compound  space group  system  functional  remark  result
amorphous organosilicate dielectric (SiCOH) with a CH2 bridge fraction of 0.25 (model composition Si32C16O48H32)  -  reaction Si-C + H2O → Si-OH + H-C of one molecule with one Si-C bond, at a typical Si–C linkage of 1.86 Å, target Si bonded to 2 O and 2 C, leaving C to 2 H and 2 Si, with Si–C–X angles of 108°, 110° and 118°  PBE0-D3(BJ) on r2SCAN+rVV10 geometries  the same calculation in r2SCAN+rVV10 missed its lab check on reaction energies; the glass is a bond-switching model  reaction energy ΔE referenced to the isolated molecule and the bare glass, negative if favorable -0.23 eV
W(110) (clean surface)  -  reaction MoO2Cl2 → MoO2Cl* + Cl* at a full inhibitor layer of trimethoxy(propyl)silane (bound by Si(nPr)(OMe)3 → SiC5H13O2* + CH2O* + ½ H2; 2.0 per nm²), surface cell area 1.48 nm²  optB88-vdW//r2SCAN+rVV10  not checked against measurements; the inhibitors move aside, over an unknown barrier  reaction energy with the products still adsorbed, referenced to the separated reactants -1.98 eV
amorphous In-Ga-Zn-O (In:Ga:Zn = 1:1:4)  -  O atom (bonded to 1 In and 3 Zn; 3.04 Å from the defect) at an O vacancy (charge 0; the missing O was bonded to 4 Zn; nearest metals Zn at 1.7 Å, Zn at 1.8 Å, Zn at 2.0 Å, Zn at 2.1 Å and Zn at 2.8 Å)  DFT-r2SCAN  such values missed their lab check; a learned potential made the glass  ¹⁷O quadrupolar coupling constant C_Q -3.81 MHz; η (EFG) 0.30
cleavage of the Si–O bond by H2O2 (O–O bond retained) in water for the Si(OSiH3)2F-OSiH3 cluster model of SiO2  -  associative attack at 1 molar etchant, with 3 more water molecules included explicitly  PBE0-D3(BJ)/SMD//B3LYP-D4  this method missed its lab check; in ωB97M-V/SMD it lies below a neighboring minimum, so is no barrier from that side  activation free energy ΔG‡ from the isolated reactants to TS1 at 25 °C (H transfer with formation of the Si-O bond) 55.5 kJ/mol
non-crystalline Si3N4 with 4.3 surface NH2 and 4.3 surface NH per square nanometer  -  reaction N-H* + Ru(EtCp)2 → N-Ru(EtCp)* + EtCpH (Ru(EtCp)2 = bis(ethylcyclopentadienyl)ruthenium) at a full inhibitor layer of CF3COOH (bound by CF3COOH + NH2* → C2O2F3* + NH3; 3.4 per nm²), A = 1.16 nm², P = 10 Pa  transition-state theory on optB88-vdW//r2SCAN+rVV10  not checked against measurements; its edge-sharing tetrahedra may be unusually reactive; one patch of a glass that a learned potential made; the slab has a lower form; with estimated vibrations  log10 of the net turnover frequency in s⁻¹ at 150 °C, neglecting competing reactions -36.2; log10 of the net turnover frequency in s⁻¹ at 250 °C, neglecting competing reactions -29.6; log10 of the net turnover frequency in s⁻¹ at 350 °C, neglecting competing reactions -25.0
a-InGaZnO4 obtained at a quenching rate of 270 K ps⁻¹  -  O atom (bonded to 1 In, 1 Ga and 1 Zn; 2.76 Å from the defect) at interstitial H (charge -1; as a hydroxyl; nearest metals Zn at 2.4 Å, Zn at 2.4 Å, In at 2.5 Å, Ga at 2.6 Å and In at 2.6 Å)  HSE06 on r2SCAN geometries  such values missed their lab check; a learned potential made the glass; metals trap two of the electrons, and in HSE06 such forms are almost never as stable as charge +1  ¹⁷O quadrupolar coupling constant C_Q 5.05 MHz
wurtzite GaN  P63mc  Re on Ga's site, net spin 1 μB at charge +3 and 2 μB at charge +2  DD-r2SCAN  such values missed their lab check  PL FWHM (0 K, electron capture, initial charge +3) 0.46 eV
3C-SiC  F-43m  vacancy of Si, 3C polytype, charge -1, spin 3/2, about Td symmetry, nucleus: Si with 4 C at 1.88 to 1.89 Å, 4.65 Å from the atom with the most spin, mean of 12 alike  PBEsol on HSE06 geometries  the isotropic part lacks core polarization  isotropic hyperfine interaction with the ²⁹Si nucleus -1.30 MHz; ²⁹Si anisotropic hyperfine parameter b (with A∥ = a + 2b) -0.33 MHz